Calculated properties

At the r2SCAN+SOC level, the (10-10) CuPd2Sc3 surface (P-3m1, #164) (4.0 Å film) shows a density of states within about 0.2 eV of the Fermi level of 0.899 states/eV per atom.
At the rMS-RPBEl level, the (100) Fe2P surface (Pnma, #62) (11.0 Å film) shows a density of states within about 0.2 eV of the Fermi level of 0.618 states/eV per atom, a spin polarisation near the Fermi level of -19.20 % and a largest spin moment on one atom of 2.597 μB.
According to WC, a (001) film of ScAs (about 14 Å thick, with Lu for the outermost Sc) has a density of states within about 0.2 eV of the Fermi level of 0.138 states/eV per atom.
At the HSE06 hybrid DFT level, the (001) Nb4Ti surface (C2/m, #12) (8.3 Å film) shows a density of states within about 0.2 eV of the Fermi level of 0.983 states/eV per atom.
At the HSE06 hybrid DFT level, a (10-10) film of Be2Re (about 11 Å thick, with Ga for the outermost Be) shows a density of states within about 0.2 eV of the Fermi level of 0.274 states/eV per atom.
At the v2-sregTM level, the (100) surface of NbRh5 (Cmmm) (3.8 Å film) shows a density of states within about 0.2 eV of the Fermi level of 1.811 states/eV per atom.
At the BEEF-vdW level, a film, in (110) orientation, of ZnNiY2 (about 10 Å thick, with Lu for the outermost Y) shows a density of states within about 0.2 eV of the Fermi level of 0.676 states/eV per atom.
At the vdW-DF3-opt1 level, the (100) Ni5Ta surface (Cmmm, #65) (3.6 Å film) shows a density of states within about 0.2 eV of the Fermi level of 1.063 states/eV per atom.
According to r2SCAN meta-GGA, the (010) BiHfSr2O6 surface (P2_1/c, #14) (8.9 Å film) (remark: doubtful: a missing or small moment may come from starting with too little spin, or none) has a density of states within about 0.2 eV of the Fermi level of 0.205 states/eV per atom.
At the HSE06 hybrid DFT level, the (10-10) Ga2Ni2ScLa surface (P-3m1, #164) (11.0 Å film) shows a density of states within about 0.2 eV of the Fermi level of 0.628 states/eV per atom.
According to r2SCAN+rVV10, the (101) Co4LaCaGe4 surface (P4/mmm, #123) (11.1 Å film) has a density of states within about 0.2 eV of the Fermi level of 0.570 states/eV per atom.
At the r2SCAN+D3(BJ)-ATM level, the (11-20) Nb2TiZrN4 surface (P3m1, #156) (6.0 Å film) shows a density of states within about 0.2 eV of the Fermi level of 0.587 states/eV per atom.
According to HSE06 hybrid DFT, the (100) La3B2N4 surface (Immm, #71) (5.4 Å film) (remark: doubtful: the cells may differ in a second way, such as a distortion that only some of them made, so their differences needn't come from the stated change) has a density of states within about 0.2 eV of the Fermi level of 0.269 states/eV per atom.
At the HSE06 hybrid DFT level, Al4GaAg2 (R-3m, #166) (remark: doubtful) shows a density of states within about 0.2 eV of the Fermi level of 0.269 states/eV per atom.
At the DFT-LDA level, the (010) surface of Pd3Au4Cu (C2/m) (4.0 Å film) shows a density of states within about 0.2 eV of the Fermi level of 0.686 states/eV per atom.
At the r2SCAN meta-GGA level, RhNb4 (R-3m, #166) shows a density of states within about 0.2 eV of the Fermi level of 0.785 states/eV per atom.
At the DFT (PBEsol) level, a film, in (101) orientation, of Ta3B2 (about 9 Å thick, with Nb for the outermost Ta) shows a density of states within about 0.2 eV of the Fermi level of 0.489 states/eV per atom.
At the r2SCAN+D3(BJ) level, the (0001) Cu3Pd3Pt surface (R-3, #148) (8.7 Å film) shows a density of states within about 0.2 eV of the Fermi level of 0.985 states/eV per atom.
At the optPBE-vdW level, the (100) Cu3Au4 surface (I4/mmm, #139) (5.8 Å film) (remark: doubtful) shows a density of states within about 0.2 eV of the Fermi level of 0.252 states/eV per atom.
At the DFT-LDA level, the (100) Al3ZnTi2 surface (Cmmm, #65) (5.8 Å film) shows a density of states within about 0.2 eV of the Fermi level of 0.818 states/eV per atom.
At the HSE06 hybrid DFT level, a (100) film of CaScTaIr2 (about 9 Å thick, with Cu for the outermost Ir) shows a density of states within about 0.2 eV of the Fermi level of 0.470 states/eV per atom, a spin polarisation near the Fermi level of 9.53 % and a largest spin moment on one atom of 0.751 μB.
According to DFT (PBEsol), a film, in (001) orientation, of AgHf (about 13 Å thick, with Ta for the outermost Hf) has a density of states within about 0.2 eV of the Fermi level of 0.898 states/eV per atom.
According to DFT-LDA, the (100) Bi2CuY surface (P4/nmm, #129) (9.0 Å film) has a density of states within about 0.2 eV of the Fermi level of 0.456 states/eV per atom.
According to r2SCAN+SOC, Au6Pd2Hf (C2/m, #12) has a density of states within about 0.2 eV of the Fermi level of 0.339 states/eV per atom.
At the DFT-LDA level, the (100) Ir2YP2 surface (P4/nmm, #129) (8.2 Å film) shows a density of states within about 0.2 eV of the Fermi level of 0.476 states/eV per atom.
According to HSE06 hybrid DFT, the (001) RuLa5Te4 surface (I4/m, #87) (6.4 Å film) has a density of states within about 0.2 eV of the Fermi level of 0.582 states/eV per atom.
According to mBEEF, the (110) Al3Sc2La surface (P4/mmm, #123) (9.8 Å film) has a density of states within about 0.2 eV of the Fermi level of 0.497 states/eV per atom.
According to r2SCAN meta-GGA, the (010) Ru5V7 surface (Cmmm, #65) (18.9 Å film) has a density of states within about 0.2 eV of the Fermi level of 0.875 states/eV per atom.
According to HSE06 hybrid DFT, the (11-20) Cu3AgTi2 surface (P3m1, #156) (4.0 Å film) has a density of states within about 0.2 eV of the Fermi level of 0.558 states/eV per atom.
At the EV93 level, Al2ZnBa2 (Immm, #71) shows a density of states within about 0.2 eV of the Fermi level of 0.845 states/eV per atom.
According to DFT (PBEsol), the (0001) In3Ti3Sc surface (P6_3/m, #176) (11.7 Å film) has a density of states within about 0.2 eV of the Fermi level of 1.228 states/eV per atom.
At the DFT (PBEsol) level, the (110) surface of Ti4AgAl5 (P4/mmm) (4.0 Å film) shows a density of states within about 0.2 eV of the Fermi level of 1.489 states/eV per atom.